Computed values

compound  symmetry  case  theory  average volume per atom [Å³ per atom]
InAl2GaN2Sb2  Pm  -  HISS  19.2
MgHgO2  R-3m  at 4 GPa  HSEsol  12.6
Ta2HfNbC2  P-1  -  r²SCAN  14.4
Ca2Sn3Zn  P1  -  PET-OMat-S (machine-learned potential)  26.8